Simulation summary

crystal & symmetry & case & method & result \\
\hline
orthorhombic ordered W$_{0.375}$Mo$_{0.625}$ & Cmm2, No. 35 & +3.6% uniaxial strain along [100] & PET-OMat-S (machine-learned potential) & energy difference ΔE with respect to the unstrained lattice 22.24 meV per atom; σ$_{uniaxial}$ (tensile > 0) 12.15 GPa \\
monoclinic Nb$_2$TiWO$_8$ & Cm, No. 8 & +0.75% uniaxial strain along [001] & SevenNet-0 (machine-learned potential) & energy difference ΔE with respect to the unstrained lattice 0.114 meV per atom; σ$_{uniaxial}$ (tensile > 0) 0.493 GPa \\
tetragonal HfSnSi$_2$O$_8$ & I$\bar{4}$m2, No. 119 & -1.5% biaxial strain in the (001) plane & DFT-LDA & energy difference ΔE with respect to the unstrained lattice 6.089 meV per atom; average in-plane normal stress (+ tensile, − compressive) -6.416 GPa \\
GeSiO4 & Pmn21 & +2.4% biaxial strain in the (001) plane & rigid-ion Morse (force field) & energy difference ΔE with respect to the unstrained lattice 17.08 meV per atom; average in-plane normal stress (+ tensile, − compressive) 12.53 GPa \\
CdGa2GeN4 & I-4 & -1.5% biaxial strain in the (001) plane & DFT (PBEsol) & energy difference ΔE with respect to the unstrained lattice 4.070 meV per atom; average in-plane normal stress (+ tensile, − compressive) -3.549 GPa \\
ordered SnS$_{1.25}$Se$_{0.75}$ & - & atomically thin sheet, +1.2% biaxial strain in its plane & PET-OMAD-S (machine-learned potential) & energy difference ΔE with respect to the unstrained lattice 2.876 meV per atom; mean in-plane stress (σ$_{xx}$ + σ$_{yy}$)/2 (negative in compression) 0.940 N/m \\
rhombohedral HfGe$_4$SiN$_8$ & R3m, No. 160 & -1.6% biaxial strain in the (10-10) plane & SevenNet-0 (machine-learned potential) & energy difference ΔE with respect to the unstrained lattice 5.986 meV per atom; average in-plane normal stress (+ tensile, − compressive) -5.737 GPa \\
orthorhombic W$_4$Mo$_3$ & Fmm2, No. 42 & -2% uniaxial strain along [010] & EAM (force field) & energy difference ΔE with respect to the unstrained lattice 7.330 meV per atom; σ$_{uniaxial}$ (tensile > 0) -7.383 GPa \\
monoclinic Ti$_3$V$_3$C$_2$N$_4$ & C2/m, No. 12 & -2.4% biaxial strain in the (001) plane & GFN1-xTB (tight binding) & energy difference ΔE with respect to the unstrained lattice 12.39 meV per atom; average in-plane normal stress (+ tensile, − compressive) -10.69 GPa \\
In3AlP4 & R3m & +1% biaxial strain in the (0001) plane & GFN1-xTB (tight binding) & energy difference ΔE with respect to the unstrained lattice 1.920 meV per atom; average in-plane normal stress (+ tensile, − compressive) 1.204 GPa \\
monoclinic HfPtS$_4$ & P2/m, No. 10 & +1.5% biaxial strain in the (100) plane & DFT-LDA & energy difference ΔE with respect to the unstrained lattice 3.885 meV per atom; average in-plane normal stress (+ tensile, − compressive) 2.213 GPa \\
monoclinic MnSnN$_2$ & C2/m, No. 12 & +2.4% biaxial strain in the (010) plane, other dimensions held & MACE-MPA-0 (machine-learned potential) & energy difference ΔE with respect to the unstrained lattice 11.06 meV per atom; average in-plane normal stress (+ tensile, − compressive) 6.044 GPa \\